Computed values

bare Ru(0001), reaction Ru(EtCp)2 → C14H17Ru* + H* (by C-H scission; Ru(EtCp)2 = bis(ethylcyclopentadienyl)ruthenium) at a full inhibitor layer of pentanenitrile (bound by BuCN → C5H8N* + ½ H2; 2.5 per nm²), 1.57 nm² cell by r2SCAN+rVV10 (remark: not checked against measurements; an unconfirmed saddle) -> transition-state energy (relative to the separated reactants) 0.05 eV, activation barrier (from the adsorbed state) 1.00 eV, shift of the transition-state energy by the inhibitor (inhibited less uninhibited surface, each at its best site) 2.34 eV
N1 Ti1 (Fm-3m), (335)-oriented surface, miscut from nitrogen-terminated (111), not reconstructed, second most favorable edge in PBEsol at the middle of the chemical potential range, most undercoordinated atom Ti with 3 neighbors, 1.3 N atoms per period short of the bulk-plus-terrace count by RPBE on rescaled PBEsol geometries (remark: not checked against measurements) -> work function 4.32 eV [experiment: N1 Ti1 (Fm-3m): work function 3.74 eV (approximate value)]
alpha-quartz SiO₂ (P3₂21), interstitial hydrogen, total magnetic moment 0 μB for q = +1 and 1 μB for q = 0 by HISS (remark: one charge is never the lowest (negative U); from an extrapolated curve; such values missed their lab check) -> relaxation energy (charge 0, from the geometry of charge +1) 4.12 eV
silicon (001) (clean, 2x1 reconstruction), band of the twist of GeH2 bonded to Ge and Si (one mode per cell) at the reacting site after the step Ge2H6(g) → Ge2H5* + H* (at neighbouring atoms of two dimers in one row (bare Si and bare Si)), slab model with a cell area of 2.4 nm² by PBEsol (remark: not checked against measurements; the product may have lower forms; rough, from few k-points) -> infrared intensity (per cell, summed over both in-plane directions) 47 km/mol